Simulation summary

- amorphous InGaZnO$_4$ cooled from the melt at 3 K/ps, O atom (bonded to 2 Ga and 1 Zn at 1.84 to 2.13 Å), pristine, quenched model 6: r2SCAN with semicore states (remark: such values missed their lab check; a learned potential made the glass; the sign means little, as η is near 1) ¹⁷O quadrupole coupling constant (C_Q) -5.34 MHz
- In$_2$O$_3$ with an amorphous structure, O atom (bonded to 4 In; 3.90 Å from the defect) at interstitial H (charge +1; as a hydroxyl; nearest metals In at 2.6 Å, In at 2.6 Å, In at 2.6 Å, In at 2.7 Å and In at 2.8 Å): LAK on r2SCAN geometries (remark: such values missed their lab check; a learned potential made the glass) ¹⁷O quadrupole coupling constant (C_Q) -1.86 MHz
- SiO$_2$ on Si(001), Si dangling bond (backed by three Si, a centre of the Pb family) near the interface, 0.9 Å into the Si from interface 1, total charge 0, reaction: Si-Cl + H2O → Si-OH + HCl: HISS (remark: one path at one site in one model; not checked against measurements) initial-state energy relative to the isolated neutral passivated site and gas-phase H$_2$O -0.03 eV
- amorphous InGaO_x (In/Ga = 1/2), O atom (bonded to 1 In and 2 Ga; 2.46 Å from the defect) at an O vacancy holding one H (charge +1; as H on metal; the missing O was bonded to 3 Ga; nearest metals Ga at 1.6 Å, Ga at 2.8 Å, Ga at 2.9 Å, In at 3.1 Å and Ga at 3.5 Å): DFT-r2SCAN (remark: such values missed their lab check; a learned potential made the glass) ¹⁷O quadrupole coupling constant (C_Q) -6.11 MHz, electric field gradient asymmetry parameter 0.54
- BaF2 (space group Fm-3m), fluorite-type structure, in tension along [100], other stresses relaxed: DFT-r2SCAN (remark: past the first instability in r2SCAN) min. F-F distance at max. stress (neighbors defined at zero strain) 3 Å, largest separation of initially neighboring fluorine atoms at the highest stress reached 4.65 Å, shortest Ba–F bond length at peak stress among bonds present in the unstrained crystal 3.14 Å, length of the longest original Ba–F bond at the stress maximum 3.14 Å
- Ta$_2$N (space group P$\bar{3}$1m, trigonal), iridium diffusion by exchange with a vacancy, substitutional on the Ta site, paired with V_Ta: RPBE on r2SCAN geometries (remark: the same calculation in r2SCAN missed its lab check) diffusion activation energy at constant vacancy concentration 2.66 eV
- amorphous InGaO_x (In/Ga = 2/1), 14 O atoms (those within 4 Å of the defect) at an O vacancy holding one H (charge -1; as H on metal; the missing O was bonded to 2 In and 2 Ga; nearest metals In at 1.9 Å, Ga at 1.9 Å, Ga at 2.1 Å, In at 2.6 Å and Ga at 3.5 Å): DFT-r2SCAN (remark: not checked against measurements; a learned potential made the glass; metals trap two of the electrons, and in HSE06 such forms are almost never as stable as charge +1; without the cell's charged background, about 0.2 eV higher per unit of positive charge) average initial-state O 1s core-level binding energy shift relative to the same atoms in the defect-free structure -0.21 eV
- hydroxylated α-Al$_2$O$_3$(0001) surface with 15.3 nm⁻² of bridging OH, reaction O-H* + Pt(acac)2 → O-Pt(acac)* + Hacac (first ligand exchange), simulation cell of area 1.37 nm²: HSE06-D3(BJ)//r2SCAN+rVV10 (remark: not checked against measurements) reactant adsorption energy (negative if bound) -1.70 eV, ΔE$_{rxn}$ (separated reactants → separated products) 0.17 eV, energy of reaction with all products still adsorbed, relative to the isolated reactants -0.05 eV, energy cost of releasing the product molecule from the surface into the gas phase 0.22 eV
- amorphous SiO$_2$ surface with 4.1 fluorine atoms per square nanometer, etch step (*O)2SiF2 + ClF3(g) → (*O)SiF3 + *OClF2 (ClF3 breaking the Si-O back bond), Si site, starting coordination 2 F (1.56, 1.58 Å) + 2 O (1.60, 1.61 Å), rupture of the 1.61 Å bond, lateral cell area 1.45 nm²: HSE06-D3(BJ)//r2SCAN+rVV10 with a ωB97M-V cluster correction (remark: not checked against measurements; one patch of a glass that a learned potential made; one site of one small amorphous model; the surface is metastable, as it has a lower form) reactant adsorption energy (negative if bound) -0.38 eV, energy of reaction (infinitely separated reactants to product) -0.09 eV
- beta-Si$_3$N$_4$, magnesium-on-silicon substitution next to a silicon-on-nitrogen antisite, charge -2, spin 1/2, on the N site with 3 Si at a mean 1.74 Å, about Cs symmetry, nucleus: Si with 2 Si at 2.21 Å and 1 Mg at 2.46 Å, part of the defect and with the most spin: DD-PBE0 on HSE06 geometries (remark: the isotropic part lacks core polarization) ²⁹Si isotropic hyperfine coupling constant -50.0 MHz, anisotropic part b of the silicon-29 hyperfine interaction (where A∥ = a + 2b) -72.1 MHz
- amorphous GaZnO_x (Ga/Zn = 1/2), H atom (neighbours Ga at 1.65 Å (which has 3 O), Zn at 1.94 Å (3 O); nearest O at 2.70 and 2.75 Å) at an O vacancy holding one H (charge 0; as H on metal; the missing O was bonded to 1 Ga and 3 Zn; nearest metals Zn at 1.7 Å, Zn at 2.0 Å, Zn at 2.1 Å, Ga at 2.2 Å and Zn at 3.3 Å): LAK on r2SCAN geometries (remark: not checked against measurements; a learned potential made the glass; this form is never the stable one in HSE06) Fermi contact term of the ¹H hyperfine interaction 70 MHz, principal value of A(¹H) with the smallest magnitude 60.0 MHz, principal ¹H hyperfine coupling constant of intermediate magnitude 60.0 MHz, ¹H HFCC (largest-magnitude principal component) 91.0 MHz
- reaction of [Hf(OH)$_4$(H$_2$O)$_2$] with C$_4$H$_7$NO$_4$ in water to give [Hf(C$_4$H$_5$NO$_4$)(OH)$_2$(H$_2$O)$_3$] and H$_2$O, ligand, in any protonation state: iminodiacetate: PBE0-D3(BJ)/SMD//B3LYP-D4 with no outer waters (remark: not checked against measurements, and ωB97M-V/SMD's mean absolute error on binding constants is 9.3 log units) decimal logarithm of the equilibrium constant K at 25 °C 9.6
- wurtzite ZnO (space group P63mc), Ag on Zn's site next to interstitial Li, in its lowest form at each charge: DD-r2SCAN (remark: not checked against measurements) lowest eigenvalue of the elastic dipole tensor in charge state +1, with the Fermi level at the VBM (positive for lattice expansion) 8.2 eV, intermediate principal double-force moment of the defect (elastic dipole, positive = expansive), charge +1, Fermi level at the top of the valence band 12.0 eV, P$_1$ in the +1 charge state for E$_F$ = E$_v$ (elastic dipole principal values ordered P$_1$ ≥ P$_2$ ≥ P$_3$, positive for dilatation of the crystal) 14.0 eV
- La_i in amorphous Si$_4$O$_5$N$_2$, charge q = +1, average of all cells: DD-PBE0 on r2SCAN geometries (remark: not checked against measurements; a learned potential made the glass; a lower path may be missing) E$_m$ (10 Å, from lowest-energy site) 4.25 eV
- germanium interstitial (Ge_i) in the vicinity of the interface between HfO$_2$/SiO$_2$ and Si$_{0.75}$Ge$_{0.25}$(001) coherently strained to silicon, 1.4 Å into the amorphous SiO2 from interface 4, the lower (001) face of Si0.75Ge0.25 against SiO2, bonded to 3 O at charge +2, bonded to 1 H + 1 O + 2 Si at charge 0: TASK (remark: one site in one model; one charge is only metastable; the defect moves or rebonds away from this site; not converged with the cell's size; its depth differs with its charge; the same calculation in HSE06 missed its lab check) thermodynamic charge transition level ε(+1/0) referenced to the Si$_{0.75}$Ge$_{0.25}$ valence band maximum -2.37 eV
- a-InGaZnO (In:Ga:Zn = 2:2:1), O atom (neighbours Ga at 1.86 Å (which has 4 O), Ga at 1.90 Å (5 O), In at 2.14 Å (6 O)), quenched sample no. 6, free of defects, convolved with a 1 eV broadening function, energies calibrated on the observed peak of ZnO: r2SCAN with half a core hole (remark: not checked against measurements; a learned potential made the glass) maximum cross-section σ$_{max}$ of the 1st of 3 O K-edge absorption peaks 1.01 Mb, O K-edge absorption cross section at the 2nd of 3 peaks 0.93 Mb, maximum cross-section of the 3rd of 3 peaks in the O K-edge absorption spectrum 0.89 Mb
- a-Al$_2$O$_3$/a-SiO$_2$ stack, O atom (bonded to 1 H at 0.97 Å, 1 Si at 1.68 Å and 1 Al at 2.01 Å; bonded to the added H; 0.5 Å into the amorphous SiO2 from the interface) at an O vacancy with added 2 H (charge +4; 1.4 Å into the amorphous Al2O3 from the interface) in a stack: PBEsol ΔSCF on HSE06 geometries (remark: atoms' shifts narrowly missed their lab check; one small model of the interface; includes a wider rearrangement of the stack; an unsure alignment; the passivant doesn't stay bonded at the defect) change in the same atom's O 1s binding energy on introducing the defect 3.60 eV, initial-state term of ΔE$_B$(O 1s) relative to the same atom in the defect-free model 3.16 eV, O 1s chemical shift due to final-state effects, relative to the same atom in the defect-free system 0.44 eV
- Al(N(CH3)2)2* + RuCl4* → Al(N(CH3)2)2Cl* + RuCl3* on the Al/Ru-terminated RuAl(110) surface: RPBE//rev-vdW-DF2 (remark: this method puts whole depositions too far uphill) ΔE$_r$ (each adsorbed species calculated separately) -0.12 eV
- the reaction Rh(CH2CHCHCH2)(Cp)* → Rh(CH2CHCCH2)(Cp)* + H* on Rh(111) precovered with 12.7 H per nm², 1.57 nm² cell: harmonic transition-state theory on RPBE//rev-vdW-DF2 (remark: an adsorbate's ring lies on the surface, and has nearly left its metal; an adsorbed state may be short-lived; the barrier may be too high, as the path starts above the reactants' lowest state; may be too fast, as any rise to the separated fragments isn't counted; the reactant is unbound in this method, so this means little) base-10 logarithm of the forward reaction rate constant in s⁻¹ at 200 °C -3.2, base-10 logarithm of the forward reaction rate constant in s⁻¹ at 300 °C -0.4, base-10 logarithm of the forward reaction rate constant in s⁻¹ at 400 °C 1.6
- gas-phase reaction [ZnH(OMe)]2 → 2 ZnH(OMe): a collision-limit estimate on ωB97M-V//PBE0-D3(BJ) (remark: not checked against measurements) log10 of the upper limit to the high-pressure-limit rate constant (s⁻¹) at 200 °C -0.1, log10 of the upper limit to the high-pressure-limit rate constant (s⁻¹) at 300 °C 3.1, log10 of the upper limit to the high-pressure-limit rate constant (s⁻¹) at 400 °C 5.3
- initially bare diamond(100), with symmetric dimers (2×1), after adsorbing 11.9 Cl per nm², removal of one surface atom as CCl2(g), 1.01 nm² cell: rev-vdW-DF2//r2SCAN+rVV10 (remark: not checked against measurements; an upper bound; r2SCAN+rVV10's magnetism here may be an artefact) E$_{removal}$ (easiest site found, any ligands from the surface) 4.73 eV
- inward migration of H at the ZrSi$_2$(021) surface with Si termination, lattice parameters c < a < b, H coverage 1.6 nm⁻², from the lowest-energy surface site to the lowest-energy site no deeper than 2.58 Å: rev-vdW-DF2 (remark: not checked against measurements) overall barrier height excluding zero-point energy 0.83 eV, ZPE correction to E$_a$ -0.01 eV, rate prefactor ν at 300 °C 7.4e+12 s⁻¹
- ferroelectric LiNbO$_3$, palladium interstitial, at the chemical-potential limit giving the lowest formation energy, Δμ(Pd) = 0 eV (elemental reference): r2SCAN with HSE06 band edges (remark: a lower state may be missing; an unsure finite-size correction; the guest may have taken a host atom's site; not checked against measurements) formation energy E$_f$ of the defect with charge +4 for a Fermi level at the top of the valence band -8.22 eV
- gallium and lutetium co-doped AlN, rocksalt phase, at 8.33% and 8.33% of the cation sites, respectively, unstressed, disorder represented by a single Al$_{40}$Ga$_4$Lu$_4$N$_{48}$ quasirandom cell: HSE06 on r2SCAN+rVV10 geometries (remark: not checked against measurements) valence band offset relative to the wurtzite phase (anion-aligned) 0.86 eV, ΔE$_c$ relative to wurtzite (anion-aligned) 0.35 eV
- Ti substituting for Hf at the (110) twin boundary in monoclinic HfO2, charge 0, one solute atom per 1.15 nm²: DFT-HSE06 (remark: not checked against measurements) segregation energy at the most stable site, relative to a substitutional site in bulk HfO$_2$ (negative = favorable segregation) -0.38 eV
- parallel GaS homobilayer undergoing a sliding-induced stacking transition from AbbA BccB to AbbA CaaC, 4 GPa out-of-plane compression, bottom-to-top site notation, anions capitalized: optB86b-vdW (remark: not checked against measurements; this method probably binds layers somewhat too strongly) energy barrier to lateral sliding of the layers 43.36 meV per unit cell, area-normalized sliding barrier 3.881 meV/Å^2
- AlN, molybdenum-on-aluminum substitution, 300 K, defect conc. 1E20/cm3, q = -1, 4 unpaired e⁻, relaxation-time approx., excl. free-carrier scattering: r2SCAN + T-matrix and Boltzmann transport (remark: this method missed its lab check on dopants that give free carriers; the defect's scattering is probably a little low; leaves out scattering by the defect's spin or reorientation; rough, as an atom is too loosely held to be harmonic) frequency below which phonons contribute 50% of κ$_L$ 6.7 THz, phonon mean free path (MFP) at which cumulative κ reaches 50% of the total 50 nm
- bare tetragonal SrTiO3(001), TiO2-ended, ordered monolayer of the alcohol C8H18O (R-OH → RO* + H*, R = octyl, H* on a surface anion), 3.3 molecules per square nanometre, with 1 in the computational cell: BEEF-vdW on rev-vdW-DF2 geometries (remark: this kind of calculation missed its lab check; such changes were mostly too negative) work function shift ΔΦ on coating (vacuum-level step, excluding band bending) -0.62 eV
- the reaction Ni(CH2CHCH2)(CH2CHCH)* → Ni(CH2CHCH2)* + CH2CHCH* on Al-terminated NiAl(100): rev-vdW-DF2 (remark: this method missed its lab check) E$_{TS}$ − E$_{IS}$, with the adsorbed reactant as initial state 0.65 eV
- reaction TiCpCl3* → TiCpCl2* + Cl* on Al-terminated Al3Ti(110) precovered with 17.1 H per nm², A = 1.4 nm²: harmonic transition-state theory on RPBE//rev-vdW-DF2 (remark: the layer rearranges into a higher form than its reference, and a lower one may exist; the search may have missed a lower arrangement of the layer; may be too fast, as any rise to the separated fragments isn't counted; the reactant is unbound in this method, so this means little) base-10 logarithm of the forward reaction rate constant in s⁻¹ at 200 °C 11.7, base-10 logarithm of the forward reaction rate constant in s⁻¹ at 300 °C 11.9, base-10 logarithm of the forward reaction rate constant in s⁻¹ at 400 °C 12.0
- Zr (space group P63/mmc), Cu on Zr's site at the prismatic ⟨a⟩ edge dislocation, Burgers vector 1/3⟨11-20⟩, line along [0001], glide plane (1-100), one defect per 10.2 Å of line: DFT-PBEsol (remark: the same calculation in r2SCAN missed its lab check in other metals) defect–dislocation binding energy, positive for attraction 0.83 eV
- monoclinic ZrO2 (space group P21/c), Cl on O's site next to N on O's site, charge +3, spin 1/2, on the O site with 3 Zr at a mean 2.09 Å and the O site with 3 Zr at a mean 2.09 Å, about C1 symmetry, nucleus: N with 1 O at 1.37 Å and 2 Zr at 2.15 to 2.26 Å, part of the defect and with the most spin: PBEsol on HSE06 geometries a$_{iso}$(¹⁴N) 20.8 MHz, dipolar hyperfine coupling T of ¹⁴N (A∥ = A$_{iso}$ + 2T) 34.7 MHz, ¹⁴N quadrupole coupling constant e²qQ/h -6.26 MHz, local spin population from Voronoi analysis 0.685 electrons